Computed values

1. metal-insulator-metal stack (monoclinic HfO2(010), Mo(110) electrodes, O excess of 5.6 atoms/nm²), Hf atom (bonded to 6 O at 2.05 to 2.26 Å and 1 N at 2.09 Å; bonded to the added N; 3.2 Å into the monoclinic HfO2(010) from the electrode's outer plane) at N on O's site (1.7 Å into the monoclinic HfO2(010) from the electrode's outer plane) in a stack: PBEsol ΔSCF on r2SCAN geometries (remark: atoms' shifts narrowly missed their lab check; one small model of the interface; the oxide's binding energies are probably too high) shift in Hf 4f core-electron binding energy (CEBE) on going from HfF4 gas (vacuum-level zero) to the solid (Fermi-level zero) -9.12 eV